Simulation summary

CaGeTe2 (P1, no. 1) by PET-MAD-S 1.6 (machine-learned potential) -> volume 31 Å3/atom
MgLaNi2Si2 (P-3m1, no. 164) by r2SCAN -> calculated band-gap energy 0.0 eV